DFT results

Calculations on the gas-phase dissociative electron attachment e⁻ + Te(vinyl)2 → Te(vinyl)⁻ + C2H3 with ωB97M-V//ωB97X-D3(BJ) (remark: not checked against measurements) yield a 0 K thermochemical threshold energy of 0.68 eV.

With B2GP-PLYP-D3(BJ)//ωB97X-D3(BJ), we obtain for the gas-phase dissociative ionization e⁻ + RuCpCl → RuCl + Cp⁺ + 2 e⁻ (remark: not checked against measurements) a 0 K thermochemical threshold energy of 12.95 eV.

Calculations on the gas-phase dissociative ionization e⁻ + GeH2(thf) → GeH2⁺ (as loosely held pieces) + THF + 2 e⁻ (thf: tetrahydrofuran) with CCSD(T)//ωB97X-D3(BJ) (remark: not checked against measurements) yield a 0 K thermochemical threshold energy of 9.66 eV.

With B2GP-PLYP-D3(BJ)//ωB97X-D3(BJ), we obtain for dissociative electron ionisation of an isolated SiF(NH2) molecule giving neutral Si(NH2), F⁺ and 2 outgoing electrons (remark: not checked against measurements) a 0 K thermochemical threshold energy of 23.64 eV.

Calculations on the polar dissociation of an isolated WBr4 molecule to WBr3⁺ and Br⁻ by electron impact with r2SCAN-D4//ωB97X-D3(BJ) (remark: not checked against measurements; a ground state's spin is unsure) yield a 0 K thermochemical threshold energy of 7.96 eV.

With r2SCAN-D4//ωB97X-D3(BJ), we obtain for the gas-phase dissociative electron attachment e⁻ + YCl3(NHMe2) → YCl2(NHMe2)⁻ + Cl (remark: not checked against measurements) a 0 K thermochemical threshold energy of 5.19 eV.

Calculations on the gas-phase dissociative ionization e⁻ + TaO(OMe)3 → Ta(OMe)3 + O⁺ + 2 e⁻ with r2SCAN-D4//ωB97X-D3(BJ) (remark: not checked against measurements) yield a 0 K thermochemical threshold energy of 21.86 eV.

With ωB97M-V//ωB97X-D3(BJ), we obtain for dissociative electron attachment to gas-phase Ru(PF3)3 forming PF3⁻ and Ru(PF3)2 (remark: not checked against measurements; a ground state's spin is unsure) a 0 K thermochemical threshold energy of 1.91 eV.

Calculations on the gas-phase dissociative electron attachment e⁻ + SeCl(NHMe) → SeCl⁻ + NHMe with ωB97M-V//ωB97X-D3(BJ) (remark: not checked against measurements) yield a 0 K thermochemical threshold energy of 0.06 eV.

Calculations on the gas-phase dissociative electron attachment e⁻ + Si(iBu)Cl2 → SiCl2⁻ + iBu with ωB97M-V//ωB97X-D3(BJ) (remark: not checked against measurements) yield a 0 K thermochemical threshold energy of 0.74 eV.

With ωB97M-V//ωB97X-D3(BJ), we obtain for the gas-phase dissociative electron attachment e⁻ + GaH3(OH2) → GaH3⁻ + H2O (remark: not checked against measurements) a 0 K thermochemical threshold energy of 0.21 eV.

Calculations on the gas-phase ion-pair formation e⁻ + AcOH → HOCO⁺ + CH3⁻ + e⁻ (parent molecule: acetic acid) with CCSD(T)//ωB97X-D3(BJ) (remark: not checked against measurements) yield a 0 K thermochemical threshold energy of 11.99 eV.